Computed values

- tetragonal Ga₃Pt₄PdCa₂ (P-4m2, #115): DFT-r2SCAN average Ca Bader charge 1.45 e, average Pd Bader charge -0.31 e, average Pt Bader charge -1.05 e, average Ga Bader charge 0.53 e
- TiTa2Se2S4 (P3m1): r2SCAN+rVV10 average Ti Bader charge 1.63 e, average Ta Bader charge 1.88 e, average Se Bader charge -0.81 e, average S Bader charge -0.94 e
- monoclinic ZnFe₄C (C2/c, #15): DFT-r2SCAN average Fe Bader charge 0.34 e, average Zn Bader charge -0.03 e, average C Bader charge -1.32 e
- tetragonal CuRh₂Mg₃ (P4/mmm, #123): DFT-r2SCAN average Mg Bader charge 1.57 e, average Rh Bader charge -1.77 e, average Cu Bader charge -1.19 e